* purple plague (AuAl2) (Fm-3m, cubic), unsupported 1.1-nm-thick nanosheet with (100) faces, made, 7 atomic layers, both faces Al-terminated: PBEsol on rescaled r2SCAN geometries (remark: not checked against measurements) excess energy with respect to bulk at 0 K with metallic aluminum as the reference for surplus atoms 0.330 eV atom⁻¹, excess energy normalised by nominal surface area (T = 0 K, extra atoms referred to aluminum metal) 1.62 J/m^2